Formula  Symmetry  Case  Method  Calculated bandgap [eV]
Ga2Al2P3Bi  P3m1  -  r2SCAN+SOC  0.0
MgNbPt2  Cmmm  -  LDA  0.0
AgCu3K4  #25  -  PBEsol  0.0
Ga2Al5As7  R3m  -  HSE06  1.9
RhNaSSe  #160  -  LDA  0.6
Ga4Mg2Ca  #139  -  r2SCAN+SOC  0.0
Zn4STe3  #160  -  GW (G₀W₀@HSE06)  1.8
ZnCu2SiSe2Te2  #42  [001] axis strained uniaxially by +2%  r2SCAN  0.4
Al2GaZnAg  #107  constrained to the MgZnGaAl2 lattice  PBEsol+D3  0.0
Sr2GeSe3  #164  -  HSE12s  2.1
Pt5V  #65  constrained to the TiPt5 lattice  MS-B86bl  0.0
Mg2RuIn  P63/mmc  -  vdW-DF-cx  0.0
tetragonal MoO2  -  applied [110]–[001] shear of +1.2%  HSE06  0.0
W2TaB6  #166  [11-20] axis strained uniaxially by -1%  WC  0.0
Mg3HgS4  P-43m  -2.25% uniaxial strain along [001]  PBEsol  1.8
CO2  R-3c  at 3 GPa  optB88-vdW  6.7